Simulation summary

rev-vdW-DF2 gives Ru(PhEt)(chd) adsorbed on Ru(0001) precovered with 5.0 O per nm² (1.59 nm² cell, PhEt: ethylbenzene, chd: 1,3-cyclohexadiene) a shortest bond from adsorbate C to surface Ru of 2.23 Å, a longest C-C bond length within the adsorbate of 1.54 Å and a longest Ru-C bond length within the adsorbate of 2.33 Å.